Simulation summary

crystal  space group  case  functional  remark  result
KCeCo2O6  P4/mmm  -  MACE-MPA-0 (machine-learned potential)  -  cell volume per atom 11.2 Å3/atom
Sr2ScTaO6  C2/c  +1.5% biaxial strain in the (001) plane, other dimensions held  r2SCAN+D3(BJ)  -  theoretical direct band gap 3.933 eV
Fe3Co2Pt  P4/mmm  -  DFT-PBE  -  density of states within about 0.2 eV of the Fermi energy 0.706 states/eV per atom; spin polarization ratio near the Fermi energy -53.71 %; maximum spin magnetic moment on a single atom 2.802 μB
Sr3Hf2ZrO9  P-3m1  -  DFT-PBE  doubtful: it includes the strain energy of another functional's geometry  formation energy per atom -3.37 eV per atom